Calculated properties

formula; system; theory; remark; result
clean NiSi(010) surface (indexed in Pnma with b as the shortest axis); "surface Si atom (bonded to 4 Ni and Si, and to Cl and Mo of the adsorbate; 0.1 Å above the adsorbate-free surface's top heavy atom) beside intact adsorbed MoO2Cl2, θ = 0.89 nm⁻²"; r2SCAN ΔSCF on r2SCAN+rVV10 geometries; "its lab check passed, but had no case like this; the thin slab distorts; the surface is metastable, as it has a lower form"; "binding energy of the Si 2p3/2 photoemission line (zero at the Fermi level, calibrated using one measured line) 100.03 eV; ΔBE(Si 2p3/2) vs. the substrate peak 0.47 eV; Si 2p3/2 BE shift from the substrate line (initial-state part only) 0.34 eV; final-state component of the Si 2p3/2 CLS (referenced to the substrate line) 0.13 eV"
α-cristobalite SiO2(101) surface with 4.9 single silanol groups per nm²; "Si atom (in C6H15O3Si; bonded to 3 O, and to O of the surface) of the adsorbed product of the step O-H* + Si(OEt)4 → O-Si(OEt)3* + EtOH, θ = 0.61 nm⁻²"; HSE06 ΔSCF on r2SCAN+rVV10 geometries; "its lab check passed, but had no case like this; the product may have lower forms"; "Si 2p3/2 XPS binding energy referred to the vacuum level of the surface before adsorption and calibrated to a single measured peak 108.32 eV; ΔBE(Si 2p3/2) vs. the substrate peak -0.37 eV"
Si(100)-(2×1):Cl with Cl–Si–Si–Cl dimers; "surface Si atom (bonded to Cl and Si, and to 2 O of the adsorbate; 1.3 Å below the adsorbate-free surface's top heavy atom; one of 2 alike) beside reacted RuO4 (split into Ru (on Si) and 4 × O (on Si)), θ = 0.85 nm⁻²"; HSE06 ΔSCF on r2SCAN+rVV10 geometries; "its lab check passed, but had no case like this; other products may be lower"; "Si 2p3/2 XPS binding energy referred to the vacuum level of the surface before adsorption and calibrated to a single measured peak 107.96 eV; ΔBE(Si 2p3/2) vs. the substrate peak 2.89 eV"
adsorbate-free (111) surface of CoSi2 with Si/Co/Si as its top three atomic layers; "surface Si atom (bonded to 4 Co and 2 Si, and to Ta of the adsorbate; 1.5 Å below the adsorbate-free surface's top heavy atom) beside reacted TaCl5 (split into Cl3Ta (on Co and Si), Cl (on Si) and Cl (on Co and Si)), θ = 0.91 nm⁻²"; RPBE ΔSCF on r2SCAN+rVV10 geometries; "its lab check passed, but had no case like this; other products may be lower"; "binding energy of the Si 2p3/2 photoemission line (zero at the Fermi level, calibrated using one measured line) 99.39 eV; ΔBE(Si 2p3/2) vs. the substrate peak -0.11 eV"
bare (0001) face of beta-Si3N4; "surface Si atom (bonded to 3 N, and to C of the adsorbate; 0.2 Å below the adsorbate-free surface's top heavy atom; one of 3 alike) beside reacted AlMe3 (split into Al (on N) and 3 × CH3 (on Si)), θ = 0.67 nm⁻²"; HSE06 ΔSCF on r2SCAN+rVV10 geometries; "its lab check passed, but had no case like this; the surface is metastable, as it has a lower form; other products may be lower"; "Si 2p3/2 XPS binding energy referred to the vacuum level of the surface before adsorption and calibrated to a single measured peak 107.03 eV; ΔBE(Si 2p3/2) vs. the substrate peak 0.22 eV"
H:Si0.5Ge0.5(100)-(2×1) with both atoms of every dimer singly H-terminated; "surface Si atom (bonded to Si and 2 Ge, and to O of the adsorbate; level with the adsorbate-free surface's top heavy atom) beside reacted acetylacetone (enol) (turned into C5H9O2 (with H from the slab, on Si)), θ = 0.82 nm⁻²"; r2SCAN ΔSCF on r2SCAN+rVV10 geometries; "one random arrangement of the alloy; other products may be lower"; "Si 2p3/2 XPS binding energy referred to the vacuum level of the surface before adsorption and calibrated to a single measured peak 104.79 eV; ΔBE(Si 2p3/2) vs. the substrate peak 0.84 eV; Si 2p3/2 BE shift from the substrate line (initial-state part only) 0.51 eV; final-state component of the Si 2p3/2 CLS (referenced to the substrate line) 0.33 eV"